First-principles data

| Formula | Space group | Method | Result |
|---|---|---|---|
| SnPtO4 | P2/m | r²SCAN | modulus of rigidity (G) 92 GPa; tensile modulus 241 GPa |
| Nb4VN6 | P6322 | r²SCAN | total magnetic moment per atom 0.1 μB per atom |
| NbCo2Si | Cmc21 | r²SCAN | E_form -0.4 eV atom⁻¹ |
| GaSc2Fe4MnY8O24 | I41 | r²SCAN | ρ 5.02 g/cm^3; energy above the lowest-energy combination of other phases 45 meV atom⁻¹; cohesive energy (E_coh) 6.44 eV atom⁻¹ |
| ordered In0.5Al0.5Se | I4/mcm | optB86b-vdW | volume 25 A^3/atom |
| Zn2PdCo | Fm-3m | r²SCAN | E_form -0.2 eV atom⁻¹ |
| Ga8CrTi7 | I4/mmm | r²SCAN | modulus of rigidity (G) 64 GPa; tensile modulus 160 GPa |
| Nb4BN2 | Cmcm | r²SCAN | calculated band gap 0.0 eV |